Simulation summary

- hydroxylated monoclinic HfO2(-111), with 2.3 terminal OH and 2.3 bridging OH per nm², reaction O-H* + VO(OiPr)3 → O-VO(OiPr)2* + iPrOH (first ligand exchange), 1.31 nm² cell: RPBE//r2SCAN+rVV10 (remark: r2SCAN+rVV10 missed its lab check on barriers; includes a rearrangement after desorption) effective energy barrier including the desorption step (largest climb from any state to any later state) 1.01 eV
- heavily phosphorus-doped ZnO (P63mc, 6.25% of the zinc replaced, 2.6×10²¹ dopant atoms/cm³), neutral-dopant supercell, cell held at the pristine r2SCAN lattice, mirror-only site symmetry, spin-orbit coupling omitted: r2SCAN (remark: not checked against measurements) energy shift on doping of the lowest component of the split conduction band minimum -1.542 eV, spectral weight of the lowest sublevel of the split CBM 11 %, E(2nd-lowest split CBM level, doped) − E_CBM(undoped) 0.564 eV, spectral weight of the second-lowest level formed by splitting of the conduction band edge E_c 67 %
- interstitial fluorine in amorphous indium gallium zinc oxide (In:Ga:Zn = 5:1:6): r2SCAN (remark: a learned potential made the glass; not checked against measurements; a lower hop is often missed; one hop doesn't show how mobile it is) site-to-site standard deviation of the lowest single-hop migration barrier of F in charge state -1 0.50 eV
- the gas-phase dissociative electron attachment e⁻ + Hf(GeH3)(NMe2)3 → Hf(NMe2)3 + GeH3⁻: ωB97M-V//ωB97X-D3(BJ) (remark: not checked against measurements) reaction threshold energy from thermochemistry at 0 K 1.56 eV
- Ge(100)-(2×1), with one H on each dimer atom, after replacing 1.6 H per nm² by Cl, 1.28 nm² cell: r2SCAN+rVV10 (remark: from a provisional projection) mean Cl-Ge ICOHP for added chlorine bonded to 1 Ge -6.05 eV, mean Cl-Ge bond order (ICOBI) for added Cl bonded to 1 Ge 0.85
- surface step SiH3N(CH3)2* → N(CH3)2* + SiH3* on Si-terminated tetragonal MoSi2(112) with a preadsorbed (CH3)3CN coverage of 2.4 nm⁻², periodic surface cell of 1.65 square nanometres: r2SCAN+rVV10//rev-vdW-DF2 (remark: the same calculation in rev-vdW-DF2 missed its lab check on clean surfaces' barriers; DFT didn't follow the whole path; it binds differently on the clean surface; the clean surface's cell may differ in width) TS energy shift, covered minus clean surface, gas-referenced 1.62 eV
- wurtzite ZnO (P63mc), Mg on Zn's site next to a vacancy of O, net spin 0 μB at charge +2 and 1 μB at charge +1: r2SCAN (remark: one charge is never the lowest (negative U); the pair isn't bound at some charges; from an extrapolated curve; such values missed their lab check) ΔE_rel at q = +1, initial geometry q = +2 0.75 eV, Huang–Rhys factor for lattice relaxation after the charge-state change +2 → +1, evaluated in charge state +1 41
- Br loss from SiBr3Cl* to give SiBr2Cl* and Br* on the Si-terminated (210) facet of HfSi (axis convention b < c < a): harmonic transition-state theory on r2SCAN+rVV10//rev-vdW-DF2 (remark: the same calculation in rev-vdW-DF2 missed its lab check on barriers) log10 of the forward rate coefficient in s⁻¹ at 200 °C 10.7, log10 of the forward rate coefficient in s⁻¹ at 300 °C 11.0, log10 of the forward rate coefficient in s⁻¹ at 400 °C 11.3, log10 k_b (s⁻¹ per site, unit coverages) at 300 °C -10.3, log10 of the probability of reaction per surface impingement from the gas at 300 °C 0.0
- In_n cluster (n = 4) on silylated α-cristobalite SiO2(101) (OSiMe3 coverage 2.4 nm⁻², OH coverage 2.4 nm⁻²), lowest total energy among the structures sampled, no cluster-surface reaction: r2SCAN+rVV10 (remark: this method missed its lab check; an atom lies within the surface; may include a change of the surface itself; includes the cost of raising sunken adatoms to the surface) per-atom dissociation energy of the supported cluster into isolated adatoms 0.78 eV, single-atom removal energy, referenced to an isolated adatom on the surface 1.31 eV
- anatase-type TiO2 with Ti-site co-doping by 1 Ga and 1 V per 16 formula units, most stable of the configurations tested, unstressed, P1 space group, axes in the ideal anatase setting with a ≤ b: PBEsol (remark: the same calculation in PBEsol on the r2SCAN+rVV10 structure missed its lab check) ion-clamped dielectric constant in the a direction 6.80, optical dielectric constant along the b axis 6.66, optical permittivity ε_∞ along c 6.30
- [Cr(NH2OH)2(H2O)4]3+ (solvent: water), octahedral, quartet, ligand bound by 2 O on N, protonated at amine N ×2; ligand, in any protonation state: hydroxylamine: ωB97M-V/SMD//B3LYP-D4 with no outer waters IAO net charge q(Cr) 1.54 e, IAO ligand charge q(NH2OH), mean per ligand 0.34 e, average intrinsic atomic orbital (IAO) charge per coordinated water molecule 0.20 e, charge of the most positive hydrogen atom in the intrinsic atomic orbital basis 0.452 e, atomic spin population of chromium 2.92
- decomposition of Al(CH3)2Cl* to Al(CH3)2* + Cl* over aluminum-terminated Al3Ti(110) with preadsorbed bromine (8.6 atoms/nm²), periodic surface cell of 1.4 square nanometres: r2SCAN+rVV10//rev-vdW-DF2 (remark: the same calculation in rev-vdW-DF2 missed its lab check on clean surfaces' barriers; the layer has a lower arrangement that the search missed; the surface itself rearranges; counts from the reactant's rearranged layer; the top may be too high, as its layer is in a higher form than the reactant's; may include a further rebuilding of the surface) transition-state energy relative to the gas-phase reactant 1.18 eV